Calculated properties

| compound | symmetry | case | method | remark | result |
|---|---|---|---|---|---|
| bixbyite In2O3 | Ia-3 | Ge migration by the interstitial mechanism, path: the lowest for long-range travel, charge +2 | DFT-r2SCAN | a rival form or path lies close; it may have changed its form; not checked against measurements | lowest migration barrier over all orientations under -2% biaxial strain in the (001) plane 0.889 eV; lowest migration barrier over all orientations under +2% biaxial strain in the (001) plane 0.840 eV |
| amorphous In-Ga-Zn oxide (In:Ga:Zn = 1:1:2) | - | In atom (neighbours O at 2.14, 2.14, 2.15, 2.16, 2.33 and 2.35 Å; nearest metal In at 3.17 Å; 2.94 Å from the defect) at interstitial H (charge 0; as H on metal; nearest metals Zn at 1.8 Å, Ga at 2.7 Å, Zn at 2.9 Å, In at 2.9 Å and In at 3.2 Å) | DFT-r2SCAN | a learned potential made the glass; the structure isn't a minimum in HSE06; this method's Ga and In couplings were 30 to 70% too small in two measured radicals; the isotropic part lacks core polarization; this form is never the stable one in HSE06 | isotropic ¹¹⁵In HFCC -37.1 MHz; principal ¹¹⁵In hyperfine coupling constant of least magnitude -36.1 MHz; principal value of A(¹¹⁵In) with the second-largest magnitude -37.1 MHz; ¹¹⁵In hyperfine coupling tensor principal component (largest in magnitude) -38.1 MHz |
| zinc-blende GeSi | F-43m | interstitial Mn | DD-RSH-CAM | a lower state may be missing; a less sure level; less sure for a partly filled d or f shell; this method missed its lab check | (+2/+1) charge transition level above the VBM 0.73 eV; (+2/+1) charge transition level below the CBM 0.28 eV |
| an isolated pair of neutral B and Al atoms | - | lowest electronic state found, classical scattering by the repulsive part of the potential, by centre-of-mass energy | scalar-relativistic MP2 | not checked against measurements | diffusion cross section at 100 eV 1.69 Å²; diffusion cross section at 300 eV 0.809 Å²; diffusion cross section at 1000 eV 0.318 Å²; diffusion cross section at 3000 eV 0.105 Å² |